compound, space group, method, result
Fr₂RbScCl₆, "Fm-3m, #225", r2SCAN+rVV10, occupation n_4p per Rb atom 6.0; occupied Rb 4p band center relative to the valence band maximum -8.20 eV; occupation n_3d per Sc atom 1.5; occupation n_3p per Cl atom 5.6; occupied Cl 3p band center relative to the valence band maximum -0.98 eV
ordered Na₀.₅Li₀.₅ZnH₃, "C2/c, #15", r²SCAN, occupation n_3d per Zn atom 10; occupied Zn 3d band center relative to the valence band maximum -5.29 eV; occupation n_1s per H atom 1.6; occupied H 1s band center relative to the valence band maximum -2.20 eV
Pa₂Ru₆P, "Fm-3m, #225", r²SCAN, occupation n_6d per Pa atom 3.1; centroid of the occupied Pa 6d PDOS (EF = 0) -2.93 eV; occupation n_5f per Pa atom 1.6; centroid of the occupied Pa 5f PDOS (EF = 0) -1.77 eV; occupation n_4d per Ru atom 7.2; centroid of the occupied Ru 4d PDOS (EF = 0) -2.55 eV
RbKReBr₆, "P-31c, #163", r2SCAN+rVV10, occupation n_4p per Rb atom 6.0; occupied Rb 4p band center relative to the valence band maximum -9.75 eV; occupation n_3p per K atom 6.0; occupied K 3p band center relative to the valence band maximum -12.95 eV; occupation n_5d per Re atom 5.1; occupied Re 5d band center relative to the valence band maximum -2.70 eV
La₂NiRhGe₄, "Amm2, #38", r²SCAN, occupation n_5d per La atom 2.2; centroid of the occupied La 5d PDOS (EF = 0) -2.60 eV; occupation n_4f per La atom 0.2; centroid of the occupied La 4f PDOS (EF = 0) -1.76 eV; occupation n_3d per Ni atom 8.8; centroid of the occupied Ni 3d PDOS (EF = 0) -2.13 eV
BaNiGe₃, "I4mm, #107", r²SCAN, occupation n_4p per Ge atom 2.9; centroid of the occupied Ge 4p PDOS (EF = 0) -3.07 eV
LaAl₃H₁₂, "R-3m, #166", r²SCAN, occupation n_5d per La atom 1.9; occupied La 5d band center relative to the valence band maximum -2.68 eV; occupation n_4f per La atom 0.3; occupied La 4f band center relative to the valence band maximum -0.98 eV; occupation n_3p per Al atom 1.7; occupied Al 3p band center relative to the valence band maximum -2.97 eV
C₁₄H₁₃N₅O₅, "P-1, #2", r2SCAN+rVV10, occupation n_2p per C atom 2.6; occupied C 2p band center relative to the valence band maximum -5.31 eV; occupation n_1s per H atom 0.7; occupied H 1s band center relative to the valence band maximum -5.96 eV; occupation n_2p per O atom 4.4; occupied O 2p band center relative to the valence band maximum -4.02 eV
Zr₂Ni₉Al, "P4/mmm, #123", r²SCAN, occupation n_4d per Zr atom 3.3; centroid of the occupied Zr 4d PDOS (EF = 0) -3.13 eV; occupation n_3d per Ni atom 8.9; centroid of the occupied Ni 3d PDOS (EF = 0) -1.98 eV; occupation n_3p per Al atom 2.5; centroid of the occupied Al 3p PDOS (EF = 0) -4.23 eV
RbPtSi, Cmce, r²SCAN, occupation n_4p per Rb atom 6.0; centroid of the occupied Rb 4p PDOS (EF = 0) -12.01 eV; occupation n_5d per Pt atom 9.1; centroid of the occupied Pt 5d PDOS (EF = 0) -3.67 eV; occupation n_3p per Si atom 3.0; centroid of the occupied Si 3p PDOS (EF = 0) -2.81 eV
Sc₂MnPdC, "P4/mmm, #123", r²SCAN, occupation n_2p per C atom 3.6; centroid of the occupied C 2p PDOS (EF = 0) -3.19 eV
C₂₈H₂₈N₄O₂S₂, "P-1, #2", r2SCAN+rVV10, occupation n_2p per N atom 3.6; occupied N 2p band center relative to the valence band maximum -4.97 eV; occupation n_3p per S atom 4.4; occupied S 3p band center relative to the valence band maximum -1.13 eV
CeCrOSe₂, "C2/m, #12", r²SCAN, occupation n_5d per Ce atom 1.4; centroid of the occupied Ce 5d PDOS (EF = 0) -4.24 eV; occupation n_4f per Ce atom 1.2; centroid of the occupied Ce 4f PDOS (EF = 0) -0.50 eV; occupation n_3d per Cr atom 4.5; centroid of the occupied Cr 3d PDOS (EF = 0) -2.72 eV
TbMn₂, "Cmcm, #63", r²SCAN, occupation n_5d per Tb atom 2.5; centroid of the occupied Tb 5d PDOS (EF = 0) -1.62 eV; occupation n_3d per Mn atom 5.5; centroid of the occupied Mn 3d PDOS (EF = 0) -3.08 eV
SrLaPtAu, Amm2, r²SCAN, occupation n_5d per La atom 2.2; centroid of the occupied La 5d PDOS (EF = 0) -2.50 eV; occupation n_4f per La atom 0.2; centroid of the occupied La 4f PDOS (EF = 0) -2.32 eV; occupation n_5d per Pt atom 9.2; centroid of the occupied Pt 5d PDOS (EF = 0) -3.04 eV
Sr3AuGa3Ge2, P-62m, r²SCAN, occupation n_5d per Au atom 9.6; centroid of the occupied Au 5d PDOS (EF = 0) -4.82 eV; occupation n_4s per Ga atom 1.4; centroid of the occupied Ga 4s PDOS (EF = 0) -5.92 eV; occupation n_4p per Ga atom 2.3; centroid of the occupied Ga 4p PDOS (EF = 0) -2.73 eV
CsFePO₄·6H₂O, "P1, #1", r2SCAN+U, occupation n_5p per Cs atom 6.0; occupied Cs 5p band center relative to the valence band maximum -8.19 eV; occupation n_3d per Fe atom 6.2; occupied Fe 3d band center relative to the valence band maximum -3.18 eV; occupation n_1s per H atom 0.4; occupied H 1s band center relative to the valence band maximum -8.85 eV
Mg6Ag5Al, Immm, r²SCAN, occupation n_4d per Ag atom 9.9; centroid of the occupied Ag 4d PDOS (EF = 0) -5.48 eV; occupation n_3p per Al atom 3.5; centroid of the occupied Al 3p PDOS (EF = 0) -2.76 eV
barium disulfide, "I4/mcm, #140", r2SCAN+rVV10, occupation n_5p per Ba atom 6.0; occupied Ba 5p band center relative to the valence band maximum -12.74 eV; occupation n_3p per S atom 4.8; occupied S 3p band center relative to the valence band maximum -2.86 eV
LaSc2NiIr2Sn3, Amm2, r²SCAN, occupation n_5d per La atom 2.5; centroid of the occupied La 5d PDOS (EF = 0) -2.83 eV; occupation n_4f per La atom 0.2; centroid of the occupied La 4f PDOS (EF = 0) -1.91 eV; occupation n_3d per Sc atom 1.8; centroid of the occupied Sc 3d PDOS (EF = 0) -2.23 eV
Sr₃Ga₈Ti₃O₂₀, "P-1, #2", r2SCAN+U, occupation n_2p per O atom 5.0; occupied O 2p band center relative to the valence band maximum -4.94 eV
Fe5Co6Ge, Immm, r²SCAN, occupation n_4p per Ge atom 3.5; centroid of the occupied Ge 4p PDOS (EF = 0) -4.87 eV
NaTlIn₂Br₈, "R32, #155", r2SCAN+rVV10, occupation n_4p per Br atom 5.4; occupied Br 4p band center relative to the valence band maximum -1.29 eV
CeCoCr₂O₈, "Cm, #8", r2SCAN+U, occupation n_3d per Cr atom 3.9; occupied Cr 3d band center relative to the valence band maximum -5.68 eV; occupation n_2p per O atom 4.7; occupied O 2p band center relative to the valence band maximum -4.58 eV